First-principles data

According to detailed balance with unit sticking on rev-vdW-DF2, Al(CH3CH(CH2)CH3)2(acac) adsorbed on Al/Cu-terminated η2-CuAl(001) (axes b < c < a) (acac: acetylacetonate) (remark: this method missed its lab check on binding energies) has a log10 of the desorption rate constant in s⁻¹ (200 °C) of -4.9, a log10 of the desorption rate constant in s⁻¹ (300 °C) of -0.4 and a log10 of the desorption rate constant in s⁻¹ (400 °C) of 2.7.